Computed values

compound  symmetry  system  method  remark  result
InGaZnO4  R3m  -1% uniaxial strain along [11-20]  MACE-MPA-0 (machine-learned potential)  -  volume 12.2 Å³ per atom
orthorhombic zirconium oxide ZrO2  Pca21  biaxially strained by +3% in the (100) plane, cell otherwise fixed  DFT-PBEsol  -  hole mass (harmonic mean over directions) 1.775 m_e; energy relative to the unstrained cell 30.98 meV/atom; mean in-plane stress, positive in tension 14.12 GPa
Mn2ZrTiO6  R3  +1.5% uniaxial strain along [1-100]  DFT-PBEsol  -  volume 11.2 Å³ per atom
trigonal tantalum vanadium nitride TaVN  P3m1  -  DFT-PBE  -  density of states within about 0.2 eV of the Fermi level 0.488 states/eV per atom; mean Fermi velocity 4.572 10⁵ m/s; Drude plasma energy (mean over directions) 4.988 eV; Drude plasma energy (in the basal plane) 4.812 eV; Drude plasma energy (along c) 5.323 eV; resistivity times mean free path, ρλ (mean over directions) 10.17 10⁻¹⁶ Ω m²
Pb3GeSSe2Te  -  sheet, -0.75% uniaxial strain along a shortest lattice vector  DFT-PBEsol  doubtful  ionization potential 4.69 eV
tetragonal Mg2CdGeO4  P4mm  -  DFT (LDA)  doubtful  hole mass (harmonic mean over directions) 1.437 m_e
orthorhombic ZrTi3Si2Ge2  Pmm2  external pressure of 16 GPa  DFT-PBE  -  volume 14.6 Å³ per atom
orthorhombic cobalt platinum silicide CoPtSi2  Pmc21  (001) plane strained biaxially by +1.5%  MACE-MPA-0 (machine-learned potential)  -  energy relative to the unstrained cell 5.892 meV/atom; mean in-plane stress, positive in tension 4.598 GPa
LiAg3  I4/mmm  -  SevenNet-0 (machine-learned potential)  -  volume 17.3 Å³ per atom
rhombohedral Lu-Y-Ag compound LuYAg6  R-3m  -  DFT-PBEsol  -  theoretical band gap 0.00 eV
Bi3Sb3Se2STe6  -  free-standing 2D crystal, +3% in-plane uniaxial strain perpendicular to the shortest lattice vector  DFT-PBE  -  mean distance to the nearest neighbour 2.954 Å; height between the outermost atoms 7.307 Å; shortest distance from S to its first shell of neighbours 2.610 Å; longest distance from S to its first shell of neighbours 2.796 Å; transverse strain in the plane -0.906 %
monoclinic hafnium titanium silicide HfTi3Si4  Pm  -4.5% [100] uniaxial strain  PET-OMat-S (machine-learned potential)  -  volume 15.2 Å³ per atom
monoclinic barium tantalum niobium oxide BaTaNb2O6  Cm  -  BLYP  -  density of states within about 0.2 eV of the Fermi level 0.324 states/eV per atom
tetragonal gallium aluminum phosphide Ga2AlP3  I-4m2  -  HSE06@PBE  -  theoretical band gap 2.27 eV
tetragonal Ta-Nb-W-Co compound Ta2NbWCo12  I4/mmm  biaxially strained by +1.6% in the (001) plane, cell otherwise fixed  DFT-PBE  -  theoretical band gap 0.00 eV
tetragonal Co-Ni-Al compound CoNiAl2  P4/mmm  external pressure of 6 GPa  EAM (force field)  -  volume 12.6 Å³ per atom